L12 Fe3Pt [Pm-3m]; PBEsol; net moment 2.1 μB/atom; vs experiment: saturation moment per atom = 2.2 μB (Cu3Au (L1_2) type, ordered, extrapolated to 0 K, magnetization)